Simulation summary

one-shot HSE06 on r2SCAN+rVV10 orbitals and geometries run on a free-standing (100) film of 6 cation layers cut from polar orthorhombic (Pca21) ZrO2, polar axis c, at -3% biaxial strain, bare (remark: not checked against measurements; the k-mesh can miss a band edge) finished: mean ionization potential (IP) of the top and bottom surfaces = 8.62 eV, electron affinity averaged over both surfaces = 3.19 eV, calculated band gap Eg (counting any surface states) = 5.43 eV
r2SCAN+rVV10 run on isolated slab with 8 metal-atom layers built from bulk P21/c HfO₂ in the (011) orientation, 37 Å² surface cell, 3 × (one O swapped for 2 F) on each of the top and bottom faces (remark: the same calculation in HSE06 missed its lab check; the k-mesh can miss a band edge) finished: bulk-referenced ionization potential (average of the two surfaces) = 9.75 eV
one-shot HSE06 on r2SCAN+rVV10 orbitals and geometries run on Pca2_1 Hf₀.₅Zr₀.₅O₂ (110) slab in vacuum (8 cation layers), P ∥ c, alternating Hf/Zr planes, 1 HCl(ads)/37 Å² on each face (remark: this method missed its lab check; sensitive to the arrangement of H; the k-mesh can miss a band edge) finished: bulk-referenced ionization potential (average of the two surfaces) = 8.87 eV